compound, space group, system, method, remark, highest zone-center phonon frequency [cm⁻¹]
AlB2-type ZrB2, P6/mmm, +6.75% shear strain between [11-20] and [1-100], rev-vdW-DF2, without LO-TO splitting, 858
lead tetrachloride, "I-42m, no. 121", at 4.5 GPa, rVV10, without LO-TO splitting, 332
Mg2Cd4ZnSe7, R3m, -, GGA-PBEsol, without LO-TO splitting, 314
Mo4 W5, "I4/mmm, no. 139", -, GGA-PBEsol, without LO-TO splitting, 251
Br3 I1 Pd2 S2, "Pm, no. 6", -, rVV10, without LO-TO splitting, 309
In2 N1 P1, "P3m1, no. 156", at 1.5 GPa, BEEF-vdW, without LO-TO splitting, 509
CsIF2, P63/mmc, -, r²SCAN, without LO-TO splitting, 460
TaNbPd3, Cmcm, -, GGA-PBEsol, without LO-TO splitting, 233
Ni2 Si1 Ti1, "Fm-3m, no. 225", -, GGA-PBEsol, without LO-TO splitting, 306
Ir1 Pt3 Rh4, "R-3m, no. 166", at 1.5 GPa, HSE, without LO-TO splitting, 242
Co1 W1, "Pm-3m, no. 221", -, EAM (force field), not the ground state; without LO-TO splitting, 240
Li1 Lu1 S1 Se1, "R-3m, no. 166", -, PET-OMAD-S (machine-learned potential), without LO-TO splitting, 318